| compound | system | theory | remark | result |
|---|---|---|---|---|
| N dangling bond (backed by two Ga and one Al) with Se in place of the N near the interface of Al2O3 on Al0.25Ga0.75N(0001) | 1.3 Å deep in Al0.25Ga0.75N, interface 2, N-face (000-1) Al0.25Ga0.75N/Al2O3 | HISS | one site in one model; the same calculation in HSE06 missed its lab check | Et − Ev (+1/0), Al0.25Ga0.75N 0.05 eV |
| an N vacancy near the interface of SiO2 on the polar faces of Al0.25Ga0.75N | 5.9 Å into the Al0.25Ga0.75N from interface 2, the N face, (000-1), of Al0.25Ga0.75N against SiO2, at a site bonded to 2 Al + 2 Ga | r2SCAN meta-GGA | one site in one model; a metastable level in HSE06; not converged with the cell's size; an unsure charge correction; the same calculation in HSE06 missed its lab check | Et − Ev (+3/+2), Al0.25Ga0.75N 0.54 eV; Et − Ev (+2/+1), Al0.25Ga0.75N 0.52 eV |
| interstitial H at the interfaces of Si3N4 on both polar surfaces of Al0.25Ga0.75N | z = 2.0 Å into the Al0.25Ga0.75N from interface 2, Al0.25Ga0.75N N face (000-1) against Si3N4, coordination 1 N (q = +1) and 3 Al (q = -1) | r2SCAN meta-GGA | one site in one model; the same calculation in HSE06 missed its lab check | Et − Ev (+1/-1), Al0.25Ga0.75N 2.56 eV |